Calculated properties

According to r²SCAN+rVV10, PH₃ on a-SiO₂ with 2.1 OSiMe3 and 2.1 OH per nm² (undissociated, 0.69 molecules/nm²) (remark: not checked against measurements; one small patch, and a learned potential made the glass; the surface is metastable, as it has a lower form) has an adsorption energy, defined as E(adsorbate/surface) − E(surface) − E(free adsorbate) of -0.27 eV.